Computed values

According to r²SCAN+rVV10, the TiO2 (101) [P42/mnm]/orthorhombic GeS (100) interface has an interface separation energy of 0.379 J/m2, a shortest distance across the interface of 2.80 Å and a potential step due to the interface dipole of -0.0178 eV.

At the r²SCAN+rVV10 with HSE06 band edges level, an orthorhombic Na2PtO2 (001)/tetragonal SnO2 (100) heterostructure, fit 2 shows a valence band discontinuity ΔE_v (positive if higher in Na2PtO2) of 1.02 eV and a conduction band discontinuity ΔE_c (positive if higher in Na2PtO2) of 1.35 eV.